DFT results

entrance-channel complex of the gas-phase Ta(CH3O)5 + N2H4 → Ta(NH2NH)(CH3O)4 + CH3OH protolysis, multiplicity = 1 | ωB97M-V//ωB97X-D3(BJ) (remark: not checked against measurements) | enthalpy minus the summed enthalpies of the isolated reactants, all at 298 K: -80.4 kJ mol⁻¹
the reactant complex of the gas-phase ligand exchange Sn(CH3)2Cl2 + Al(CH3)3 → Sn(CH3)3Cl + Al(CH3)2Cl, singlet | ωB97M-V//ωB97X-D3(BJ) (remark: not checked against measurements) | enthalpy minus the summed enthalpies of the isolated reactants, all at 298 K: -44.8 kJ mol⁻¹